DFT results

[r2SCAN on HSE06 geometries] zinc-blende boron nitride, vacancy–H complex (V_B–Hᵢ), charge +1, spin 3/2, about C3v symmetry, nucleus: N with 3 B at 1.53 Å, with the most spin, mean of 3 alike (remark: a state with opposed spins is lower; not HSE06's ground state; in a test radical the isotropic part was over 25% off the all-electron value): isotropic hyperfine parameter A_iso of ¹⁴N = 17.3 MHz, nitrogen-14 anisotropic hyperfine parameter (A∥ − a)/2 = 11.2 MHz
[hybrid DFT (HSE06)] wurtzite AlN [P63mc], Sc on Al's site next to a vacancy of Al, charge 0, spin 3/2, about Cs symmetry, nucleus: N with 3 Al at 1.88 to 1.91 Å, 3.5 Å from the atom with the most spin: isotropic hyperfine parameter A_iso of ¹⁴N = 10.2 MHz, nitrogen-14 anisotropic hyperfine parameter (A∥ − a)/2 = 11.0 MHz, CQ(¹⁴N) = 4.65 MHz, asymmetry parameter η = 0.08, N↑ − N↓ in the atom's Voronoi cell = 0.725 electrons, s-orbital spin population in the atom's PAW sphere = 0.020 electrons